| Formula | Space group | System | Method | Remark | Result | measured |
|---|---|---|---|---|---|---|
| PbMgSe2 | R-3m | (11-20) surface, 8.1 Å film | PBEsol | - | CBM depth below vacuum 3.48 eV | - |
| TiNbMo2 | Imm2 | (010) surface, 6.6 Å film | PBEsol | - | work function Φ 4.61 eV | - |
| (11-20)-oriented trigonal MgCdSe2 surface | P3m1 | 4.3 Å film | LDA | - | calculated energy band gap 2.69 eV | - |
| rhombohedral InGaSSe | R3m | - | LDA | - | calculated largest gap near EF 0.346 eV; calculated HOMO-LUMO gap 0.346 eV | - |
| rhombohedral InAlO3 | R3c | - | HSE06@PBE | - | calculated energy band gap 4.04 eV | - |
| monoclinic HfWO5 | Pm | N_O defect (site 4 of 5), 10% N | revPBE | doubtful | DOS within ~0.4 eV of EF 0.209 states/eV per atom | - |
| rhombohedral Ba2Zr7O16 | R-3 | - | RPBE | - | heat of formation -3.35 eV/atom | - |
| PtS | P42/mmc | (101) surface, 9.0 Å film | PBEsol | - | surface energy γ 0.95 J/m² | - |
| HfSnS3Se | Cm | sheet, 1 layer | vdW-DF-cx | doubtful | VBM depth below vacuum 6.33 eV | - |
| trigonal potassium aluminum molybdate (KAlMo2O8) | P-3m1 | (10-10)-oriented surface, 4.9 Å film | PBE | - | CBM depth below vacuum 5.86 eV | - |
| (11-20)-oriented trigonal YAlInN3 surface | P3m1 | 8.1 Å film | r2SCAN | - | CBM depth below vacuum 2.81 eV | - |
| Fe2VN3 | P3m1 | - | MACE-MPA-0 (machine-learned potential) | - | average volume per atom 9.9 A^3/atom | - |
| quartz (silica) | P3_221 | (0001)-oriented surface, 12.7 Å film | PBE+D3(BJ) | doubtful: it includes the strain energy of another functional's geometry | surface energy γ 2.33 J/m² | SiO2 (quartz, P3121): mean surface energy 0.78 J/m² (powder) |
| rhombohedral antimony sulfide (Sb2S3) | R-3m | sheet, 3 layers | PBE+D3(BJ) | - | average distance from each atom to its closest neighbor 2.705 Å; z_max − z_min of the atomic positions 24.66 Å; average spacing between neighboring layers 9.084 Å | - |
| (110)-oriented tetragonal Ba2Te3 surface | I4_1md | 4.7 Å film | WC | - | CBM depth below vacuum 2.88 eV | - |
| rhombohedral Li7Ag2N3 | R-3m | - | PBE | - | elastic constant C44 23.22 GPa | - |
| Rb3Au3Sb2 | R-3m | - | PBEsol | doubtful | mean electronic dielectric constant ε∞ 9.312; polarization-averaged long-wavelength refractive index 3.051 | - |
| W2Te3S | - | sheet | PBE | doubtful | VBM depth below vacuum 4.61 eV | - |
| monoclinic ScAl5In2N8 | P2/m | - | MACE-MPA-0 (machine-learned potential) | - | average volume per atom 10.0 A^3/atom | - |
| heazlewoodite (trinickel disulfide) | - | (10-11)-oriented surface, 8.1 Å film | PBE | - | surface energy γ 0.65 J/m² | - |
| orthorhombic Sn2Si9Ge | Fmm2 | - | r2SCAN | - | volumetric mass density 3.284 g/cm³; average distance from each atom to its closest neighbor 2.400 Å; unit-cell edge length a 9.584 Å; length of lattice vector b 11.95 Å; lattice parameter c 9.944 Å; mean bond length at the Sn site for 4-fold coordination 2.582 Å | - |
| RhPtO4 | Cmmm | (010) surface, 6.4 Å film | PBEsol | - | work function Φ 6.62 eV | - |
| hexagonal iron(II) selenide (FeSe) | P6_3mc | (10-10)-oriented surface, 13.5 Å film | PBE | not the ground state | net magnetic moment μ 1.26 μB/atom | - |
| orthorhombic CrFe2 | Fmmm | - | PBEsol | not the ground state | DOS within ~0.2 eV of EF 1.037 states/eV per atom; Fermi velocity averaged over the Fermi surface 3.422 10⁵ m/s; spin polarization near the Fermi level 23.43 %; largest local magnetic moment (spin contribution) 1.959 Bohr magnetons | - |
| monoclinic Cu4Zn2HfTiSe8 | C2 | - | PBEsol | - | mean bond length at the Hf site for 4-fold coordination 2.519 Å; mean bond length at the Ti site for 4-fold coordination 2.419 Å | - |
| PbSn4Te5 | I4/mmm | (110) surface, 9.7 Å film | RPBE | - | VBM depth below vacuum 4.24 eV | - |
| (010)-oriented monoclinic Sn2STe surface | Cm | 4.3 Å film | PBEsol | - | average distance from each atom to its closest neighbor 2.698 Å; film thickness (nucleus to nucleus) 2.104 Å; minimum interatomic distance 2.610 Å | - |
| trigonal Ge2SbGaTe5 | P3m1 | Va_Te^0 defect (next to 3 Ga and 3 Ge), 36-atom cell | LDA | - | DOS within ~0.4 eV of EF 0.297 states/eV per atom | - |
| L12 Cu3Ag | Pm-3m | - | PET-MAD-S 1.6 (machine-learned potential) | - | VRH shear modulus G 45.09 GPa; Hill-averaged Young's modulus 120.4 GPa; enthalpy of mixing ΔH_mix with respect to pure Fm-3m silver and Fm-3m copper 93.93 meV atom⁻¹; Voigt-Reuss-Hill Poisson ratio ν_VRH 0.335; speed of sound (longitudinal, polycrystalline) 4.366 km/s; shear sound speed (polycrystalline) 2.173 km/s | - |
| rhombohedral NaBa3SbO6 | R-3c | - | LDA | - | average volume per atom 16.1 A^3/atom | - |
| (010)-oriented orthorhombic CsHClF surface | Ima2 | 6.9 Å film | LDA | doubtful: it includes the strain energy of another functional's geometry | surface energy γ 0.20 J/m² | - |
| (10-10)-oriented wurtzite copper iodide surface | P6_3mc | 7.4 Å film | PET-MAD-S 1.6+D3(BJ) (machine-learned potential) | - | surface energy γ 0.30 J/m² | - |